Calculated properties

monoclinic InTaO<sub>4</sub> | DFT-PBEsol | mean In-site bond distance (CN = 8) 2.441 Å